DFT results

BLYP run on Cs2InH5 (P4/mmm), +2% uniaxial strain along [110], other dimensions held finished: electron effective mass = 0.42 mₑ
SCAN run on SrIn2O4 (I4/mmm, no. 139) finished: electron effective mass = 0.26 mₑ
OFR2 run on C23H12F3NO6S4 (P-1, no. 2) finished: electron effective mass = 5.07 mₑ
MGGAC run on YNbO4 (I41/amd) finished: electron effective mass = 1.06 mₑ
EV93 run on C16H8N2 (P-1, no. 2), pressure: 4 GPa finished: electron effective mass = 1.70 mₑ
DFT (PBEsol) run on SrMgSn2O6 (R3, no. 146) finished: electron effective mass = 0.30 mₑ
HSE06 hybrid DFT run on RuFeP4 (P2/m, no. 10), ε_biax = +1% in the (001) plane finished: electron effective mass = 0.73 mₑ
DFT (PBEsol) run on Zn2Al3GaTe8 (C2, no. 5) finished: electron effective mass = 0.31 mₑ
TM run on WS3 (Pbcn, no. 60), pressure: 0.5 GPa finished: electron effective mass = 0.38 mₑ
BLYP run on LuBiH2O2S2 (Pm, no. 6) finished: electron effective mass = 0.63 mₑ
MS1 run on Rb3TaTe4 (I-43m, no. 217) finished: electron effective mass = 0.86 mₑ
N12 run on RbKS5 (Cm, no. 8), at the lattice parameters of RbKSe5 finished: electron effective mass = 1.12 mₑ
DFT (PBEsol) run on Pb6STe5 (C2/m), +2% biaxial strain in the (010) plane finished: electron effective mass = 0.12 mₑ
r2SCAN meta-GGA run on Li9BiSb2 (Immm, no. 71), ε_biax = +1.5% in the (001) plane (remark: doubtful) finished: electron effective mass = 0.35 mₑ
DFT (PBEsol) run on 15R-ZnS (R3m, no. 160), applied [1-100]–[11-20] shear of +1.5% finished: electron effective mass = 0.17 mₑ; vs lab value: unstrained ZnS (phase not stated): electron mass 0.28 m_e (300 K)
rMGGAC run on wurtzite ZnTe, uniaxial strain ε = -2% along [11-20] finished: electron effective mass = 0.24 mₑ; vs lab value: unstrained ZnTe (F-43m): electron mass 0.12 m_e (weighted average over directions)
r2SCAN+rVV10 run on S7O6F30 (R-3) finished: electron effective mass = 2.28 mₑ
HSE06+D3 run on C6H4ClNO2 (P-1), at 1.5 GPa finished: electron effective mass = 1.25 mₑ
rev-vdW-DF2 run on SnPt3S8 (C2/m, no. 12), ε_biax = -2.4% in the (100) plane finished: electron effective mass = 0.41 mₑ
HSE06 hybrid DFT run on ZrTi2Pt3Si3 (P3m1, no. 156), ε_biax = +2% in the (0001) plane (remark: doubtful: the result may have an error that comes from the set-up or the analysis) finished: electron effective mass = 0.75 mₑ
r2SCAN meta-GGA run on MgCrGaO4 (Imma, no. 74) (remark: not the ground state; doubtful) finished: electron effective mass = 0.56 mₑ
WC run on Mg2RuH6 (Fm-3m, no. 225), pressure: 3 GPa finished: electron effective mass = 0.70 mₑ
HSEsol run on C10H22MnN4O16P4 (P-1, no. 2) (remark: doubtful) finished: electron effective mass = 6.73 mₑ
SCAN+rVV10 run on Fr4K2ICl5 (P-3m1) finished: electron effective mass = 0.42 mₑ
DFT (PBEsol) run on MgAgCl3 (P2_1/m, no. 11) finished: electron effective mass = 0.37 mₑ
DFT-LDA run on Ca2Lu2O5 (P4/mmm, no. 123) finished: electron effective mass = 0.37 mₑ
DFT (PBEsol) run on As4N6O (Pnnm, no. 58), at the lattice parameters of P4N6O finished: electron effective mass = 0.60 mₑ
DFT-LDA run on ZrSnPtS6 (P3m1, no. 156), +1% biaxial (0001) strain at constant perpendicular cell length finished: electron effective mass = 0.56 mₑ
EV93 run on C18H16N2O4 (P-1), at 1.5 GPa (remark: doubtful) finished: electron effective mass = 3.14 mₑ
r2SCAN meta-GGA run on Al7P5As2 (R3m, no. 160) finished: electron effective mass = 0.33 mₑ
r2SCAN meta-GGA run on Mg2Zn2S3Te (R3m, no. 160) finished: electron effective mass = 0.21 mₑ
N12 run on SO3 (P-42_1c, no. 114), pressure: 1 GPa finished: electron effective mass = 0.90 mₑ